## CuAgRhI$_6$ (R3)
r2SCAN+SOC results
remark: doubtful: it includes the strain energy of another functional's geometry
energy of mixing ΔE$_{mix}$ (reference states: Cu$_2$RhI$_6$ and Ag$_2$RhI$_6$, both in space group R$\bar{3}$): 1.211 meV per atom